DFT results

When the (100) surface plane of palladium copper arsenide (Pd7CuAs2) (I4/mmm, no. 139) (5.9 Å thick film) is calculated with HSEsol, the work function Φ is 4.8 eV.

When Cl replacing S in STeW (F-43m, no. 216) (substituted fraction x = 1/16) is calculated with DFT-HSE06 (remark: doubtful: the cells may differ in a second way, such as a distortion that only some of them made, so their differences needn't come from the stated change), the density of states within about 0.4 eV of the Fermi energy is 0.437 states/eV per atom.

We ran DFT-PBEsol on the Ti-V-In compound TiVIn (I4mm, no. 107) and found that its νH is 0.293, its longitudinal sound speed in the polycrystalline material is 5.402 km/s, its isotropic aggregate VS is 2.923 km/s and its Debye characteristic temperature from elastic data is 380.0 K.

We ran DFT (LDA) on the (001) surface plane of Ba-Ir compound BaIr2 (P4_332, no. 212) (6.7 Å thick film) (remark: doubtful: it includes the strain energy of another functional's geometry) and found that its surface energy γ is 1.9 J/m^2.

We ran DFT-r2SCAN on the Mo-Pd-Al compound MoPd6Al (P4/mmm, no. 123) and found that its a-axis lattice constant is 3.888 Å and its unit cell dimension c is 7.792 Å.

When the (10-10) surface plane of yttrium aluminum antimonide (Y6AlSb2) (P-62m, no. 189) (14.1 Å thick film) is calculated with DFT-r2SCAN, the work function Φ is 3.1 eV.

When the (110) surface plane of Y-Ru-Au compound Y3Ru2Au (P4/mmm, no. 123) (9.6 Å thick film) is calculated with DFT-PBEsol, the density of states within about 0.2 eV of the Fermi energy is 0.819 states/eV per atom.

When the (100) surface plane of Ag2I4Te (I4/m, no. 87) (4.0 Å thick film) is calculated with DFT (LDA), the calculated E_gap is 0.0 eV.